Calculated properties

TiN(111), with a full layer of F in the places of the next N versus amorphous SiO2 with 4.1 OH per nm², initial uptake of tricarbonyl(trimethylenemethane)ruthenium after the inhibitor (dimethylamino)trimethylsilane (100 Pa; a layer with a one-molecule gap in each cell wherever it stays), precursor at 10 Pa
functional: transition-state theory on optB88-vdW//r²SCAN+rVV10 (no better than guessing on published processes)
remark: r2SCAN+rVV10 missed its lab check on sticking probabilities; first steps on ideal surfaces, not a film's selectivity; one patch of a glass that a learned potential made; the reference surface relaxed to a lower form; the slab has a lower form; this approach missed its lab check on selectivity; uptake on F-covered TiN may be too high; uptake on SiO2 is rough
log10 of the uptake rate on F-covered TiN over that on SiO2 (150 °C): -3.2